Computed values

crystal; space group; case; theory; remark; result
CuAl2; I4/mcm; dissolved Ag, rich limits set by the pure elements or spontaneous vacancies, ignoring other compounds; optB86b-vdW on r2SCAN geometries; the same calculation in r2SCAN missed its lab check; "equilibrium activation energy of diffusion by Al vacancies, from its most stable site (Cu-rich) 1.57 eV; equilibrium activation energy of diffusion by Al vacancies, from its most stable site (Al-rich) 2.13 eV"
Al3Sc (scandium trialuminide); No. 221; Ru dissolved, element-rich limits at μi = μi(pure element) or where a vacancy formation energy reaches zero, other compounds neglected; PBEsol on r2SCAN geometries; the same calculation in r2SCAN missed its lab check; "equilibrium activation energy of diffusion by Al vacancies, from its most stable site (Al-rich) 3.60 eV; equilibrium activation energy of diffusion by Al vacancies, from its most stable site (Sc-rich) 2.97 eV"